amorphous SiO2 with a surface OH density of 4.1 nm⁻², band of the symmetric C-H stretch of CH2 bonded to C and N (2 modes per cell) at the reacting site before the step O-H* + (O)2Hf(NEtMe)2* → (O)3Hf(NEtMe)* + HNEtMe (earlier: Hf(NEtMe)4 binds at O-H and loses NEtMe as HNEtMe, then the grafted group loses NEtMe as HNEtMe to another O-H), cell covering 1.5 square nanometres by r²SCAN+rVV10 (remark: such values missed their lab check in r2SCAN+rVV10; one small patch, and a learned potential made the glass) => harmonic vibrational frequency of the band's lowest mode 2940 cm^-1, harmonic frequency ω of the band's highest-frequency mode 2973 cm^-1, harmonic vibrational frequency for an electric field normal to the surface 2951 cm^-1, harmonic frequency ω as probed by a surface-parallel IR field 2960 cm^-1